Crystal, Space group, Functional, Second-order elastic constant C44 [GPa], Poisson's ratio (Hill), Polycrystalline longitudinal sound velocity [km s⁻¹], v_t (polycrystal) [km s⁻¹], Debye temperature from elastic wave velocities [K]
Ag2HgGeTe4, "I-42m, tetragonal", PET-OMAD-S (machine-learned potential), 19.88, 0.360, 3.081, 1.442, 153.1